Simulation summary

Crystal & Space group & System & Theory & Remark & Electron band mass [m_0] \\
\hline
CuAuBi2Te6 & No. 8 & - & r2SCAN & doubtful & 0.25 \\
CdSbO3 & No. 146 & - & PBEsol & - & 1.31 \\
InAt3 & No. 12 & 2D sheet, 1 layer & HSE06+D3 & doubtful & 1.02 \\
dithallium oxide & No. 166 & - & rev-vdW-DF2 & doubtful & 0.16 \\
Ag2TeS2Se & Cmc21 & - & PBEsol & - & 1.32 \\
NaRhSe2 & No. 166 & - & r2SCAN & - & 0.31 \\
Mg5BeNiO8 & No. 71 & - & r2SCAN & - & 0.96 \\
Cu2InGa5P4S4 & No. 121 & - & r2SCAN & - & 0.15 \\
monoclinic GaTe & C2/m & sheet, 1 layer & rev-vdW-DF2 & - & 0.30 \\
FrKCl2 & No. 166 & - & PBEsol & - & 0.38 \\
TaOI2 & No. 12 & 2D sheet, 2 layers & r²SCAN+D3(BJ) & - & 0.66 \\
Al5GaSi6P6 & Cm & - & r2SCAN & doubtful & 0.32 \\
Cs3Rb2AuBi2 & No. 166 & - & optB88-vdW & - & 0.14 \\
cobalt phosphoselenide & No. 29 & - & HSE06 & - & 1.53 \\
Hf2ZrSnS8 & No. 12 & - & HSE12 & - & 0.54 \\
K3InBr4 & No. 139 & - & LDA & - & 0.45 \\
Al2Te2ClI & No. 1 & - & r²SCAN+D3(BJ) & - & 0.35 \\
In2Al5GaSb2As6 & Fmm2 & - & mBEEF & doubtful & 0.11 \\
CdSbI & No. 11 & 2D sheet, 1 layer & rVV10 & doubtful: the gap is so narrow that the bands may be inverted & 0.15 \\
Al2Se5 & No. 12 & 2D sheet, 4 layers & r²SCAN+D3(BJ) & - & 0.27 \\
lutetium digermanate & No. 12 & - & PBEsol & - & 0.40 \\
Cu3VS2Se2 & No. 35 & - & PBEsol & doubtful & 1.51 \\
ordered MgS0.8Se0.2 & No. 139 & - & HSE06 & doubtful & 0.33 \\
SrSnO2 & No. 59 & - & MS0 & doubtful & 0.68 \\